Calculated properties

InSbSe [Pm, no. 6], at a temperature of 600 K | r2SCAN+rVV10 | lattice thermal conductivity: 1.4 W/(m K) | isotopically pure lattice thermal conductivity: 1.4 W/(m K) | lattice thermal conductivity in 100 nm grains: 1.1 W/(m K) | lattice thermal diffusivity: 1.2 mm²/s | isochoric heat capacity: 1.23 MJ/(m³ K) | heat capacity weighted anharmonic linewidth percent of frequency: 2.4
CuPtAsS2 [Cmc21] | r2SCAN + spin-orbit coupling (remark: The undoped crystal's own electrons and holes change the coefficient by 10 μV/K or more up to 10²⁰ per cm³ at 300 K, up to 10²⁰ at 600 K and up to 10²¹ at 900 K, and the second set's often at heavier doping and lower temperature too. Those values, of which some even have their sign reversed, hang on the overlap, and on giving electrons and holes the same relaxation time. r2SCAN can close a real gap. HSE06 gives these bands a gap of 0.43 eV) | undoped Seebeck coefficient (c, 300 K): -56 μV/K | undoped Seebeck coefficient (c, 600 K): -63 μV/K | undoped Seebeck coefficient (c, 900 K): -45 μV/K
barium metasilicate [C2/c, no. 15] | DFT (r2SCAN) | highest phonon frequency: 1119 cm-1 | mean phonon frequency: 418 cm-1 | Debye temperature of the mean phonon frequency: 802 K | widest phonon gap: 168 cm-1 | zero point energy: 77.7 meV/atom | isochoric specific heat at 298 K: 0.414 J/(g K)
NaNO2 [Imm2] | DFT (r2SCAN) | highest polar longitudinal frequency: 1385 cm-1
BaIr4S8 [C2/m], electrons | HSE06 + spin-orbit coupling | Seebeck coefficient at 900 K (doping 1e+18 per cm³): -732 μV/K | Seebeck coefficient at 900 K (doping 1e+19 per cm³): -534 μV/K | Seebeck coefficient at 900 K (doping 1e+20 per cm³): -337 μV/K | Seebeck coefficient at 900 K (doping 1e+21 per cm³): -142 μV/K
defect chalcopyrite Al2HgS4, holes | HSE06 + spin-orbit coupling | Seebeck coefficient at 300 K (doping 1e+18 per cm³): 749 μV/K | Seebeck coefficient at 300 K (doping 1e+19 per cm³): 551 μV/K | Seebeck coefficient at 300 K (doping 1e+20 per cm³): 356 μV/K | Seebeck coefficient at 300 K (doping 1e+21 per cm³): 174 μV/K
Ag2CdGeS4 [Pmn21] | DFT (r2SCAN) | percent change of axes for 1 percent of volume (a): 0.43 | percent change of axes for 1 percent of volume (b): 0.32 | percent change of axes for 1 percent of volume (c): 0.25
delafossite palladium cobalt oxide [R-3m, no. 166] | r2SCAN+U | mean linear thermal expansion (1000 K): 8.2 ppm/K | mean linear thermal expansion (1300 K): 8.3 ppm/K
CsS4Sb2 [P-1, no. 2], holes | r2SCAN + spin-orbit coupling | Seebeck coefficient at 600 K (doping 1e+18 per cm³): 636 μV/K | Seebeck coefficient at 600 K (doping 1e+19 per cm³): 438 μV/K | Seebeck coefficient at 600 K (doping 1e+20 per cm³): 245 μV/K | Seebeck coefficient at 600 K (doping 1e+21 per cm³): 82 μV/K
Ba2AlH7 [C2/c], electrons | r2SCAN + spin-orbit coupling | highest power factor over relaxation time (300 K): 9.7 ×10¹⁰ W/(m K² s) | highest power factor over relaxation time (600 K): 18 ×10¹⁰ W/(m K² s) | highest power factor over relaxation time (900 K): 22 ×10¹⁰ W/(m K² s)
AgTaO3 [R3c], holes | r2SCAN + spin-orbit coupling | highest power factor over relaxation time (300 K): 27 ×10¹⁰ W/(m K² s) | highest power factor over relaxation time (600 K): 30 ×10¹⁰ W/(m K² s) | highest power factor over relaxation time (900 K): 29 ×10¹⁰ W/(m K² s)
Br2Fe2O5Sr3 [I4/mmm, no. 139] | r2SCAN+U+rVV10 (remark: without LO-TO splitting) | highest zone-center phonon frequency: 779 cm⁻¹
ClO3PbV [Pnma, no. 62] | r2SCAN+rVV10 (remark: without LO-TO splitting) | highest zone-center phonon frequency: 994 cm⁻¹
Ba3N8O8Si8Sr [P1, no. 1], electrons in the conduction band | HSE06 + spin-orbit coupling | highest power factor over relaxation time (300 K): 4.3 ×10¹⁰ W/(m K² s) | highest power factor over relaxation time (600 K): 7.9 ×10¹⁰ W/(m K² s) | highest power factor over relaxation time (900 K): 11 ×10¹⁰ W/(m K² s)
Pt3Ta [Pmmn, no. 59], at a temperature of 600 K | DFT (r2SCAN) | median free path (heat carriers): 5.3 nm | median speed (heat carriers): 1.7 km/s | median lifetime (heat carriers): 3.9 ps
LiNaNb2Se4 [P-3m1, no. 164], at a temperature of 600 K | DFT (r2SCAN) | median speed (heat carriers along the worst direction): 0.99 km/s | median lifetime (heat carriers along the worst direction): 4.8 ps